Formula  Symmetry  Case  Method  Remark  Principal ⁶⁹Ga hyperfine value (smallest in size) [MHz]  Principal ⁶⁹Ga hyperfine value (middle in size) [MHz]  Principal ⁶⁹Ga hyperfine value (largest in size) [MHz]
wurtzite GaN  P63mc  Co on Ga's site, charge +1, spin 5/2, about C3v symmetry, nucleus: Ga with 4 N at 1.94 to 1.99 Å, 3.2 Å from the atom with the most spin, mean of 3 alike  HSE  the isotropic part lacks core polarization  0.84  -3.29  -3.92